Calculated properties

Q: What does DFT-r2SCAN give for ErAl3Ge3 (space group R-3)?
A: The volume is 21.5 Å³ per atom.

Q: What does DFT-HSE06 give for Tl2GeO3 (space group P-1) (carriers: electrons)?
A: The electron mass in HSE06, in the lightest direction is 0.42 mₑ, the electron mass in HSE06, in the heaviest direction is 2.22 mₑ, the assured density-of-states mass of the electrons in HSE06 is 0.74 mₑ, the complexity factor of the electrons in HSE06 is 1.2, the assured complexity factor of the electrons in HSE06 is 1.2 and the least vertical distance from the electrons' band to the next, near its edge, in HSE06 is 0.53 eV.

Q: What does DFT-r2SCAN give for Ca2 O2 Ru3 Zr4 (space group I4/mmm, no. 139)?
A: The density is 7.08 g/cm³, the energy above competing phases is 144 meV/atom, the cohesive energy is 6.10 eV/atom and the states at Fermi level is 0.22 per eV per atom.

Q: What does DFT-r2SCAN give for Ag3 Ca5 Pd24 (space group Cmm2, no. 35)?
A: The shear modulus is 38 GPa and the Young's modulus is 103 GPa.

Task: estimate the the study of a defect (r2SCAN+rVV10, against HSE06's band edges, with one trapped carrier's self-interaction removed) result for Na substituting for Cd in B1 Cd4 H4 I7 (space group P3m1, no. 156).
Answer: defect's formation energy in mid-gap, under the growth that favours it 1.31 eV

Task: estimate the r2SCAN+rVV10 result for the (010) surface of montroydite (HgO) (space group Pnma, no. 62).
Answer: ionization potential 5.86 eV

Task: estimate the DFT-r2SCAN result for interstitial H in Pt2GeSi (space group Pmn21).
Answer: binding energy of one added H atom -1.36 eV, volume that one added H atom takes up 7.7 Å³ and change of the cell's net moment with one H atom added 0.00 μB

Q: What does DFT-r2SCAN give for Nb1 Rh4 Te1 (space group I4/mmm, no. 139)?
A: The calculated band gap is 0.00 eV.

Task: estimate the PBEsol, with faces that a learned potential relaxed and DFT didn't result for Bi2 Cl1 Cu1 Hf4 S11 (space group P21/m, no. 11).
Answer: formation energy of a 5 nm particle, from slabs that a learned potential relaxed and DFT didn't -1.049 eV per atom

Q: What does DFT-r2SCAN give for Ag1 Ba11 Lu23 O48 Sr1 (space group P1, no. 1)?
A: The calculated band gap is 0.55 eV.

Task: estimate the DFT-r2SCAN result for the (20-21) surface of Hf8 N1 (space group P-3m1, no. 164).
Answer: surface energy 2.14 J/m²

Task: estimate the DFT-r2SCAN result for the (0001) surface of As1 Ga1 Ni5 Zn3 (space group R3m, no. 160) (remark: on the second side of (0001), with the saddle 0.20 eV below the gas).
Answer: barrier to splitting gaseous H2 in r2SCAN 0 eV